ωB97X-D3(BJ) predicts that the complex between the products TaH₃(CH₃O)₂ and CH₃OH of the gas-phase TaH₂(CH₃O)₃ + H₂ protolysis (singlet state) has a d(H–O) for the bond formed by the reaction of 0.97 Å and a H-O Mayer bond order (bond formed by the reaction) of 0.93.
ωB97X-D3(BJ) predicts that the product complex of the gas-phase protolysis Hf(CH3O)4 + HI → Hf(CH3O)3I + CH3OH (singlet) has a d(H–O) for the bond formed by the reaction of 0.97 Å and a H-O Mayer bond order (bond formed by the reaction) of 0.93.
ωB97X-D3(BJ) predicts that the product complex of the gas-phase silylation Pt(acac)2 + SiHCl3 → Pt(SiCl3)(acac) + Hacac (singlet; Hacac: acetylacetone (enol), acac: acetylacetonate) has a d(H–O) for the bond formed by the reaction of 0.99 Å and a H-O Mayer bond order (bond formed by the reaction) of 0.91.